First-principles data

| formula | system | functional | remark | log10 of the relative uptake rate on Co(0001) versus SiOCH at 250 °C | log10 of the relative uptake rate on Co(0001) versus SiOCH at 350 °C |
|---|---|---|---|---|---|
| uncovered Co(0001) compared with a SiOCH surrogate, methylated amorphous SiO2 carrying 2.8 Si-bound CH3 and 1.4 OH per nm² | initial uptake of bis(ethylcyclopentadienyl)ruthenium after the inhibitor acetylacetone (enol) (100 Pa; a layer with a one-molecule gap in each cell wherever it stays), 10 Pa precursor partial pressure | transition-state theory on r2SCAN+rVV10 (no better than guessing on published processes) | this method missed its lab check on sticking probabilities; first steps on ideal surfaces, not a film's selectivity; one patch of a glass that a learned potential made; the slab may have a lower form; this approach missed its lab check on selectivity; uptake on Co(0001) may be too high; uptake on SiOCH may be too high | 16.1 | 12.7 |